Calculated properties

According to rev-vdW-DF2, the band of the antisymmetric N-C stretch of CH3 bonded to N (mixed with the skeletal bend at Si bonded to C, two N and O; the higher in wavenumber of 2 such; one mode per cell) at the reacting site after the step O-H* + SiMe2(NMe2)2 → O-SiMe(NMe2)2* + CH4 on hydroxylated (101) face of α-cristobalite SiO₂ with 4.9 OH nm⁻² present as single silanols (1.6 nm² surface cell) (remark: the product may have lower forms) has an average interatomic distance in the bonds that stretch of 1.453 Å.

At the DD-PBE0 on HSE06 geometries level, the C–C complex (C_O–C_O) in baddeleyite-type HfO₂ (charge -1, spin 1/2, on the O site with 4 Hf at a mean 2.20 Å and the O site with 3 Hf at a mean 2.08 Å, about C1 symmetry, nucleus: Hf with 6 O at 2.10 to 2.20 Å and 1 C at 2.35 Å, 2.93 Å from the atom with the most spin) (remark: hardly checked against measurements for such a metal; the orbital term is left out, and may be large; the isotropic part lacks core polarization) shows an isotropic hyperfine coupling constant of ¹⁷⁷Hf of 76.2 MHz and a ¹⁷⁷Hf dipolar HFC A_dip (A∥ = A_iso + 2A_dip) of 6.09 MHz.